δ-Mg(BH4)2 was studied in r2SCAN shifted to the HSE06 gap, where its ordinary refractive index at 589 nm equals 1.63 and its refractive index nc at 589 nm equals 1.62.

In2GaSe4 (I-42m, No. 121) was studied in r2SCAN+rVV10, where its ⟨V_Bader⟩(In) equals 22.5 Å³, its ⟨V_Bader⟩(Ga) equals 14.7 Å³ and its ⟨V_Bader⟩(Se) equals 35.0 Å³.

BaSr4Al9 (R-3m, No. 166) was studied in r²SCAN, where its ⟨V_Bader⟩(Ba) equals 31.0 Å³, its ⟨V_Bader⟩(Sr) equals 20.3 Å³ and its ⟨V_Bader⟩(Al) equals 27.5 Å³.

Within r2SCAN+rVV10, KIBr (I4/mmm, No. 139) is found to have a NN I–I separation of 2.80 Å, a shortest I–Br bond length of 3.12 Å and a shortest K–Br bond length of 3.26 Å.